Simulation summary

Formula & Symmetry & System & Functional & Remark & Result \\
\hline
SiH₃SiH₂* dissociation into SiH₃* and SiH₂* on Cu(111) & - & - & harmonic transition-state theory on RPBE//rev-vdW-DF2 & - & decadic logarithm of the forward rate coefficient in s⁻¹ at 200 °C 11.3; decadic logarithm of the forward rate coefficient in s⁻¹ at 300 °C 11.6; decadic logarithm of the forward rate coefficient in s⁻¹ at 400 °C 11.8; log10 of the reverse reaction rate per site in s⁻¹ at unit coverages and 300 °C 11.2 \\
cyclo-CH(O)CHCHCHCH adsorbed on Co(0001) & - & - & rev-vdW-DF2 & - & net Bader charge of the adsorbate -1.11 e; adsorbate-induced work function change, one adsorbate per 0.85 nm² -1.05 eV; largest harmonic frequency of the adsorbed species 3081 cm^-1 \\
FSG (SiOF) with 7 at.% F (modeled as Si₃₆F₈O₆₈) & - & reaction Si-F + H2 → Si-H + HF of one molecule with one Si-F bond, minimum over the sampled bonds of this type & r²SCAN+rVV10 & barely checked against measurements; the glass is a bond-switching model; probably about 0.2 eV too low, to judge by coupled cluster on molecules & ΔE‡ (relative to the separated gas molecule and glass) 2.45 eV \\
3R-InSe & - & As interstitial defect (Asᵢ) & HSE06 hybrid DFT & a lower state may be missing; this method missed its lab check & maximum stable charge state 1 e; lowest charge state that is stable -1 e \\
CaAu2Ge2 & I4/mmm & r2SCAN structure & LAK + Boltzmann transport with a constant mean free path & the same calculation in r2SCAN missed its lab check & 295 K ordinary Hall coeff. (low field, B along a, − for electrons, + for holes) 1.48 ×10⁻¹⁰ m³/C; ordinary Hall coefficient R0 in the low-field limit (T = 295 K, H ∥ c, negative for electrons) -0.709 ×10⁻¹⁰ m³/C; directional mean of the ordinary Hall coefficient for ωcτ ≪ 1 at 295 K (RH < 0 for electrons) 0.752 ×10⁻¹⁰ m³/C \\
gas-phase ion-pair formation e⁻ + NiCl2(NMe3) → NiCl(NMe3)⁺ + Cl⁻ + e⁻ & - & - & B2GP-PLYP-D3(BJ)//ωB97X-D3(BJ) & not checked against measurements; an electronic state is unsure & thermochemical reaction threshold ΔE(0 K) 7.24 eV \\
a-InGaZnO (In:Ga:Zn = 2:1:1) & - & O atom (bonded to 2 In and 1 Ga at 1.87 to 2.17 Å) (the lower in coupling of 2 such), defect-free quenched configuration #7 & HSE06 on r²SCAN geometries & such values missed their lab check; a learned potential made the glass & electric quadrupole coupling constant C_Q of the O-17 nucleus 4.26 MHz \\
Mn adatom on free-standing graphene with a F-passivated six-atom pore (one ring missing), one F on each of the 6 rim atoms & - & - & HSE06+rVV10 on r²SCAN+rVV10 geometries & not checked against measurements; the top is a crossing of two electronic states; a trap on the path costs more to leave & barrier to cross the sheet from its landing position 1.16 eV \\